Calculated properties

| Compound | Space group | Theory | Result |
|---|---|---|---|
| V12PtGa3 | Pmmm, No. 47 | DFT-r2SCAN | average partial charge on vanadium by Bader partitioning 0.49 e; average partial charge on platinum by Bader partitioning -2.31 e; average partial charge on gallium by Bader partitioning -1.17 e |
| TlMgNpCl6 | P-31c, No. 163 | r2SCAN+rVV10 | atomic volume 30.1 Å3/atom |